Calculated properties

1. ScAgCuIn (F-43m): v2-sregTM D(E) averaged from about 0.4 eV below to about 0.4 eV above EF 0.384 states/eV per atom